According to GFN1-xTB (tight binding), anatase titanium(IV) oxide (space group No. 141) (+1% (001) biaxial strain) has an energy relative to the unstrained cell of 1.326 meV/atom and a mean in-plane stress, positive in tension of 2.096 GPa.
According to DFT (PBEsol), Sn3CO8 (space group No. 5) has a lowest optical phonon at the zone centre (negative if imaginary) of 62.83 cm⁻¹.
According to SCAN, ordered Ge0.5Sn2.5N4 (space group No. 216) (uniaxial strain ε = -1.5% along [001]) has a calculated smallest direct gap of 0.725 eV.
According to DFT (PBEsol), rhombohedral BiFeO3 (space group R3c) (+2.4% biaxial strain in the (0001) plane, other dimensions held) (remark: doubtful) has a mean electron mass of 6.19 m_e.
According to revPBE, LuTiSi (space group No. 129) has a density of states within about 0.2 eV of the Fermi level of 0.882 states/eV per atom.
At the r2SCAN+D3(BJ) level, TaSbI (space group No. 187) shows a calculated band gap of 0.0 eV.
At the PET-MAD-S 1.6 (machine-learned potential) level, MgSiAs2 (space group Pna21) shows an energy of formation of -0.4 eV/atom.
According to GFN1-xTB (tight binding), InAl2P2As (space group No. 156) has a lowest optical phonon at the zone centre (negative if imaginary) of 32.64 cm⁻¹.
According to r2SCAN meta-GGA, Pb3As2O8 (space group No. 5) has an energy of formation of -1.5 eV/atom. Experimentally, Pb3As2O8 (phase not stated) has a formation enthalpy of -1780.2 kJ/mol (single crystal, 298.15 K).
At the PBEsol+D3(BJ) level, ordered Cd0.25Hg0.25Zn0.5S (space group No. 156) (+2% (0001) biaxial strain) shows a mean electron mass of 0.12 m_e.
At the MACE-MPA-0 (machine-learned potential) level, ZnIn5 (space group No. 155) (-0.5% (0001) biaxial strain) shows a volume of 25 Å³/atom.
At the DFT (PBE) level, L12 Ni3Fe (space group No. 221) (-1.5% (001) biaxial strain) shows a density of 8.793 g/cm³, a mean distance to the nearest neighbour of 2.467 Å, a shortest distance from Fe to its first shell of neighbours of 2.467 Å, a longest distance from Fe to its first shell of neighbours of 2.506 Å and a strain normal to the (001) plane of 1.641 %.